Calculated properties

| crystal | symmetry | system | functional | result |
|---|---|---|---|---|
| ScSb₃Se₃Te₃ | - | isolated sheet | DFT-PBEsol | mean nearest-neighbor separation 2.789 Å; thickness d from the bottommost to the topmost atom 7.190 Å; a-axis length 4.060 Å; cell parameter along the b axis 7.105 Å; ⟨d⟩ from the Sc site to its 6 NNs 2.858 Å |
| Si₂GeP₄ | No. 11 | +4.5% uniaxial strain along [001], other dimensions held | DFT (r2SCAN) | mean nearest-neighbor separation 2.277 Å; shortest Ge–X distance (X in the first shell) 2.343 Å; maximum first-shell bond length around germanium 2.406 Å |
| Mg₂PBr | No. 187 | +4.5% shear strain between [1-100] and [11-20] | DFT-PBEsol | mean nearest-neighbor separation 2.632 Å; shortest Mg–X distance (X in the first shell) 2.623 Å; maximum first-shell bond length around magnesium 2.673 Å |
| CuAgBrI | No. 160 | on the lattice of NaAgBrI | DFT-PBE | mean nearest-neighbor separation 2.702 Å; ⟨d⟩ from the Cu site to its 6 NNs 2.734 Å |
| Al₂PdAu | No. 225 | on the lattice of Li2PdAu | DFT (LDA) | mean nearest-neighbor separation 2.559 Å; ⟨d⟩ from the Al site to its 8 NNs 2.559 Å |
| AuAg₁₂In₃ | No. 47 | +1.6% uniaxial strain along [010], other dimensions held | DFT (r2SCAN) | mean nearest-neighbor separation 2.920 Å; shortest Ag–X distance (X in the first shell) 2.882 Å; maximum first-shell bond length around silver 3.050 Å |
| ordered Cd₀.₅Zn₀.₅Se | No. 186 | on the lattice of HgZnSe2 | DFT-PBEsol | mean nearest-neighbor separation 2.505 Å; ⟨d⟩ from the Cd site to its 4 NNs 2.616 Å |
| Nb3Co2NiSi3 | P3m1 | on the lattice of V3Co2NiSi3 | DFT-PBE | mean nearest-neighbor separation 2.295 Å; ⟨d⟩ from the Nb site to its 10 NNs 2.627 Å |
| FeSb2 | Pnnm | on the lattice of RuSb2 | DFT-PBEsol | mean nearest-neighbor separation 2.597 Å; ⟨d⟩ from the Fe site to its 6 NNs 2.612 Å |
| ScSbSe₂Te | - | isolated sheet | DFT (LDA) | mean nearest-neighbor separation 2.715 Å; thickness d from the bottommost to the topmost atom 6.818 Å; a-axis length 3.959 Å; cell parameter along the b axis 6.955 Å; ⟨d⟩ from the Sc site to its 6 NNs 2.805 Å |
| La3FeAl2O9 | P-3m1 | +5.4% shear strain between [1-100] and [11-20] | DFT-PBE | mean nearest-neighbor separation 2.044 Å; shortest Fe–X distance (X in the first shell) 1.973 Å; maximum first-shell bond length around iron 2.020 Å |
| Ga2TeSe | - | sheet, +4.5% uniaxial strain along a shortest lattice vector | DFT-PBE | mean nearest-neighbor separation 2.539 Å; thickness d from the bottommost to the topmost atom 4.857 Å; shortest Te–X distance (X in the first shell) 2.662 Å; maximum first-shell bond length around tellurium 2.688 Å; transverse in-plane strain ε_trans -1.023 % |
| Cd₂Pb₃Se₂Te₃ | No. 8 | on the lattice of Cd2Hg3Se2Te3 | DFT (r2SCAN) | mean nearest-neighbor separation 2.755 Å; ⟨d⟩ from the Pb site to its 4 NNs 3.016 Å |
| AgZn | Pm-3m | on the lattice of HfZn | DFT-PBEsol | mean nearest-neighbor separation 2.818 Å; ⟨d⟩ from the Ag site to its 8 NNs 2.818 Å |
| HfZrSnSe6 | P3m1 | +2% biaxial strain in the (0001) plane, other dimensions held | PBE+D3(BJ) | mean nearest-neighbor separation 2.711 Å; shortest Hf–X distance (X in the first shell) 2.694 Å; maximum first-shell bond length around hafnium 2.695 Å |
| Zr₃STe₅ | No. 156 | -3% biaxial strain in the (0001) plane, other dimensions held | PBE+D3(BJ) | mean nearest-neighbor separation 2.792 Å; shortest S–X distance (X in the first shell) 2.541 Å; maximum first-shell bond length around sulfur 2.541 Å |
| Ba₂VRuO₆ | No. 123 | +3.6% shear strain between [100] and [001] | DFT-PBE | mean nearest-neighbor separation 2.123 Å; shortest O–X distance (X in the first shell) 1.872 Å; maximum first-shell bond length around oxygen 2.065 Å |
| ThCoGa₄ | No. 63 | -4.5% uniaxial strain along [001], other dimensions held | DFT (r2SCAN) | mean nearest-neighbor separation 2.516 Å; shortest Ga–X distance (X in the first shell) 2.290 Å; maximum first-shell bond length around gallium 3.156 Å |
| Li₄NbO₄ | No. 87 | +1.5% uniaxial strain along [100], other dimensions held | DFT-PBE | mean nearest-neighbor separation 1.955 Å; shortest O–X distance (X in the first shell) 1.953 Å; maximum first-shell bond length around oxygen 2.085 Å |
| WHfTe4 | - | sheet, +0.5% biaxial strain in its plane | DFT-PBE | mean nearest-neighbor separation 2.794 Å; thickness d from the bottommost to the topmost atom 3.857 Å; shortest W–X distance (X in the first shell) 2.775 Å; maximum first-shell bond length around tungsten 2.794 Å |
| NbWS₄ | - | isolated sheet, +4% biaxial strain in its plane | DFT-PBEsol | mean nearest-neighbor separation 2.435 Å; thickness d from the bottommost to the topmost atom 3.037 Å; shortest Nb–X distance (X in the first shell) 2.468 Å; maximum first-shell bond length around niobium 2.504 Å |
| berlinite-type gallium phosphate | - | +3% shear strain between [1-100] and [0001] | DFT-PBE | mean nearest-neighbor separation 1.595 Å; shortest Ga–X distance (X in the first shell) 1.837 Å; maximum first-shell bond length around gallium 1.851 Å |
| Nb₃MoN₄ | No. 25 | +4.5% uniaxial strain along [010], other dimensions held | DFT (r2SCAN) | mean nearest-neighbor separation 2.248 Å; shortest N–X distance (X in the first shell) 2.240 Å; maximum first-shell bond length around nitrogen 2.280 Å |
| WMo | P2/m | +3% biaxial strain in the (001) plane, other dimensions held | DFT-PBEsol | mean nearest-neighbor separation 2.730 Å; shortest Mo–X distance (X in the first shell) 2.730 Å; maximum first-shell bond length around molybdenum 2.805 Å |
| BaCrSb2 | I4/mmm | -2.25% uniaxial strain along [001], other dimensions held | DFT-PBEsol | mean nearest-neighbor separation 2.965 Å; shortest Cr–X distance (X in the first shell) 2.682 Å; maximum first-shell bond length around chromium 3.046 Å |
| TiNbNO₃ | No. 4 | on the lattice of ZrNbNO3 | DFT-PBEsol | mean nearest-neighbor separation 1.943 Å; ⟨d⟩ from the Ti site to its 7 NNs 2.127 Å |
| cotunnite strontium fluoride | - | +2.4% shear strain between [001] and [010] | DFT-PBE | mean nearest-neighbor separation 2.489 Å; shortest F–X distance (X in the first shell) 2.470 Å; maximum first-shell bond length around fluorine 2.641 Å |
| MgSnS₂ | No. 123 | on the lattice of MgPbS2 | DFT-PBEsol | mean nearest-neighbor separation 2.809 Å; ⟨d⟩ from the Sn site to its 6 NNs 2.812 Å |
| HfSn₂S₅Se | - | isolated sheet, -2.4% biaxial strain in its plane | DFT-PBEsol | mean nearest-neighbor separation 2.534 Å; thickness d from the bottommost to the topmost atom 3.164 Å; shortest Sn–X distance (X in the first shell) 2.524 Å; maximum first-shell bond length around tin 2.645 Å |
| TiSnTaTe₆ | - | isolated sheet | DFT (r2SCAN) | mean nearest-neighbor separation 2.798 Å; thickness d from the bottommost to the topmost atom 3.369 Å; a-axis length 6.954 Å; ⟨d⟩ from the Te site to its 3 NNs 2.870 Å |
| CoNiCuAl | No. 99 | on the lattice of IrNiCuAl | DFT-PBEsol | mean nearest-neighbor separation 2.486 Å; ⟨d⟩ from the Co site to its 14 NNs 2.667 Å |
| TiSi2O6 | C222 | -3% biaxial strain in the (001) plane, other dimensions held | DFT-PBE | mean nearest-neighbor separation 1.629 Å; shortest Ti–X distance (X in the first shell) 1.791 Å; maximum first-shell bond length around titanium 1.791 Å |